Computed values

Cr₂In intermetallic [No. 139], (110)-oriented surface, 8.5 Å thick | r²SCAN+rVV10 (remark: doubtful: it includes the strain energy of another functional's geometry) | surface energy: 1.72 J/m²
vanadium cobalt silicide (VCoSi) [No. 62], (100)-oriented surface, 11.8 Å thick | WC (remark: doubtful: it includes the strain energy of another functional's geometry) | surface energy: 3.56 J/m²